At the r2SCAN level, orthorhombic NiB (nickel monoboride) (Cmcm, no. 63) shows an electrical resistivity of a square nanowire 8 nm wide at 300 K (r2SCAN, with any SOC correction) of 20.6 μΩ·cm, an electron Drude lifetime τD at T = 300 K from r2SCAN, with spin–orbit correction if any of 19.5 fs, a r2SCAN Ziman electron-phonon resistivity at 77 K, SOC-corrected where applicable of 0.83 μΩ·cm, a r2SCAN plasma energy including any spin-orbit correction of 5.11 eV, a r2SCAN phonon-limited temperature coefficient of resistivity α at 300 K with any correction for spin-orbit coupling of 0.436 % per K and a ρ_max/ρ_min over crystal directions of 1.43.
According to r2SCAN+rVV10, CaPbTe2 (R-3m) has a K0 of 43 GPa.
According to r2SCAN, the (20-25) surface plane of rhombohedral Cr3N2 (R-3c, no. 167) has a work function Φ of 3.76 eV.
At the r2SCAN level, orthorhombic Y3Co (Pnma, no. 62) shows a magnetization M of 0.00 μB per atom.